First-principles data

crystal	case	method	remark	BE(Co 2p3/2) relative to the Fermi edge with single-line experimental calibration [eV]
adsorbate-free Co (0001) facet	surface Co atom (bonded to 9 Co, and to O of the adsorbate; 0.1 Å above the adsorbate-free surface's top heavy atom; one of 9 alike) beside reacted O3 (split into 3 × O (on Co)), coverage = 1.19/nm2	PBEsol ΔSCF on r²SCAN+rVV10 geometries	its calibration, in a metal, may not carry over; other products may be lower; about the mean of a spin-split line	778.37